cubic lanthanum hexaboride in Pm-3m, cubic; MACE-MPA-0 (machine-learned potential) (remark: without LO-TO splitting); ω_max(Γ) 1246 cm⁻¹; vs expt.: highest zone-centre phonon 1256 cm⁻¹ (single crystal, A1g mode, highest of the Raman-active modes, Raman scattering)
tetragonal Ir2O5Pb2 in P4/mmm, tetragonal; PW91; calculated E_g 0.00 eV